Computed values

Crystal & Space group & Case & Theory & Remark & Result \\
\hline
AgCoLa$_2$ & P2$_1$/m, No. 11 & - & r²SCAN+rVV10 & - & volume 24.8 Å3/atom \\
CuO & P4$_2$/mmc, No. 131 & P$_{O}$ center, 5% P & DFT (r2SCAN) & - & average DOS within approximately ±0.4 eV of the Fermi level 0.508 states/eV per atom \\
Cu$_4$Au & Immm, No. 71 & V$_{Cu}^{0}$ center (next to 4 Au and 8 Cu), 35-atom cell & hybrid DFT (HSE06) & - & average DOS within approximately ±0.4 eV of the Fermi level 0.229 states/eV per atom \\
(010)-oriented Mo$_6$W$_3$Nb surface & P2$_1$/m, No. 11 & 8.9 Å film & DFT (PBEsol) & - & average DOS within approximately ±0.2 eV of the Fermi level 0.751 states/eV per atom \\
CrAgTe$_2$ & R$\bar{3}$m, No. 166 & - & r²SCAN+rVV10 & - & magnetic moment 0.75 Bohr magnetons per atom \\
AgHS & Ama2 & (110) surface, 10.8 Å film & PBEsol+D3(BJ) & - & ionization energy 5.32 eV \\
(110)-oriented Cr$_5$V$_4$ surface & I4/mmm, No. 139 & 12.2 Å film & hybrid DFT (HSE06) & - & calculated band gap E$_g$ 0.00 eV \\
Fr4IrO4 & C2/m & neutral Fr vacancy (6-fold site), 36-atom cell & hybrid DFT (HSE06) & not the ground state & calculated gap between the highest occupied and lowest unoccupied levels 0.000 eV; maximum local spin moment 1.378 μ_B \\